At the HSE06 level, ordered In₀.₅Ga₀.₅P₀.₅Sb₀.₅(010) (Cm) (8.5 Å slab) shows a calculated smallest valence-to-conduction band gap at the same k-point of 1.851 eV.